## Sb4As2TeSe3 [Cm, #8]
vdW-DF2 results
remark: doubtful: it includes the strain energy of another functional's geometry
energy of mixing from Sb2AsTe2 and Sb2AsSe2 in the C2/m structure: 8.914 meV/atom

## Sb2AsTeSe [C2/m]
r2SCAN results
remark: doubtful: it includes the strain energy of another functional's geometry
energy of mixing from Sb2AsTe2 and Sb2AsSe2 in the C2/m structure: 15.27 meV/atom